Simulation summary

Task: estimate the r2SCAN+rVV10 result for an O atom (in C8H8O2Ru; bonded to C) of the adsorbed product of the step Ru(chd)(CO)3 → Ru(chd)(CO)2* + CO (chd = 1,3-cyclohexadiene) on hydroxyl-covered monoclinic HfO2(-111) with OH densities of 2.3 nm⁻² (terminal) and 2.3 nm⁻² (bridging) (coverage 0.76 per nm²) (remark: the product may have lower forms).
Answer: bonded O–C distance 1.15 Å and height h above the top non-H atom of the adsorbate-free slab 3.3 Å

Task: estimate the DFT (PBEsol) result for wurtzite ZnO doped with 8.33% Mg on the cation sites (stress-free, one quasi-random Zn44Mg4O48 cell) (remark: not checked against measurements).
Answer: lattice constant a 3.232 Å and c lattice parameter 5.207 Å

Q: What does r2SCAN meta-GGA give for a defect pair of zinc substituting for aluminum and an oxygen vacancy in α-alumina (charge +1, atom: Zn with 5 O at 1.91 to 2.10 Å, part of the defect)?
A: The ground-state Bader charge of Zn is 1.29 e.

Task: estimate the r2SCAN meta-GGA result for an In atom (bonded to 6 O; 3.40 Å from the defect) at an O vacancy holding one H (charge -1; as H on metal; the missing O was bonded to 1 In and 2 Ga; nearest metals Zn at 1.7 Å, In at 1.8 Å, In at 2.3 Å, In at 2.4 Å and Ga at 3.5 Å) in a-In–Ga–Zn–O with cation ratio In:Ga:Zn = 4:1:1 (remark: not checked against measurements; a learned potential made the glass; metals trap two of the electrons, and in HSE06 such forms are almost never as stable as charge +1; without the cell's charged background, about 0.2 eV higher per unit of positive charge; with the core hole its sign may differ).
Answer: initial-state contribution to the In 1s binding energy shift from the average over In atoms in the defect-free film -0.12 eV and change in the atom's initial-state In 1s binding energy on introducing the defect -0.05 eV

Task: estimate the PBE0-D3(BJ) result for the gas-phase reaction BMe3 → BMe2 + Me (remark: not checked against measurements).
Answer: bond dissociation enthalpy (BDE) at 298 K 420.7 kJ mol⁻¹ and entropy of reaction, ΔS_rxn (T = 298 K, P = 1 bar) 164 J/(mol K)

Q: What does ωB97X-D3(BJ) give for gaseous BCl3(PH3)⁻ (doublet, anion of: trichloro(phosphine)boron)?
A: The min. B-Cl distance (centre to ligand) is 1.854 Å, the longest B–Cl distance from the central atom to a ligand is 1.864 Å, the R_B–P is 2.091 Å, the chlorine–boron–chlorine angle is 111 deg, the smallest Cl–B–P bond angle is 108 deg and the maximum bond angle θ(Cl-B-P) is 109 deg.

Q: What does PBEsol on HSE06 geometries give for B on C's site next to interstitial H in 4H-SiC (P63mc) (4H polytype, charge -1, spin 1/2, on the quasi-cubic site of C, about Cs symmetry, nucleus: Si with 1 H at 1.70 Å, 3 C at 1.87 to 1.89 Å and 1 B at 1.99 Å, 1.7 Å from the atom with the most spin) (remark: this charge is never the stable one)?
A: The ∫(ρ↑ − ρ↓) dV over the atom's Voronoi cell is 0.041 electrons.

Q: What does r2SCAN ΔSCF on r2SCAN+rVV10 geometries give for a Cl atom (in AlCl2H5HfN3; bonded to Al; accepting 2 H bonds from N) of the adsorbed product of the step Hf-N-H* + AlCl3 → Hf-N-AlCl2* + HCl (earlier: HfCl4 binds at N-H and loses Cl as HCl, then NH3 replaces the grafted group's Cl with NH2, releasing HCl (three times)) on β-Si3N4 (0001) with surface densities of 6.0 nm⁻² for NH2 and 6.0 nm⁻² for NH (coverage 0.67 per nm²) (remark: its lab check passed, but had no case like this; the product may have lower forms)?
A: The Cl 2p3/2 BE (vs. E_vac of the adsorbate-free surface, one-point calibration to experiment) is 202.69 eV.

Task: estimate the CCSD(T)//ωB97X-D3(BJ) result for gaseous NH2Cl (name: chloroamine) (remark: not checked against measurements).
Answer: ionization energy (adiabatic) 9.63 eV, EA (adiabatic, anion made up of loosely associated fragments) 1.46 eV and negative-ion vertical detachment energy (ion made up of loosely held fragments) 4.04 eV

Q: What does RPBE//rev-vdW-DF2 give for SiBr2Cl adsorbed on Si-terminated Mo3Si(110) (remark: the same calculation in rev-vdW-DF2 missed its lab check)?
A: The E_form using HCl, SiH4, HBr and H2 gases as references is -2.68 eV.

Task: estimate the HISS result for a regular silicon-silicon bond near the interface of SiO2 on Si0.5Ge0.5(001) biaxially strained to match silicon (1.6 Å into the Si0.5Ge0.5 from interface 1, total charge 0, reaction: Si-Si + H2 → Si-H + H-Si) (remark: one path at one site in one model; not checked against measurements).
Answer: Ea,rev 1.91 eV

Q: What does ωB97X-D3(BJ) give for the transition state of the gas-phase silylation Ti(N(CH3)2)3Cp + Si2H6 → Ti(N(CH3)2)2(SiH3)Cp + SiH3N(CH3)2 (singlet path)?
A: The d(Ti–N) of the breaking bond is 2.36 Å, the MBO of the breaking Ti–N bond is 0.34, the breaking Si–Si bond length is 2.63 Å, the MBO of the breaking Si–Si bond is 0.52, the forming Ti–Si bond length is 2.83 Å and the Mayer's bond order for the nascent titanium-silicon bond is 0.55.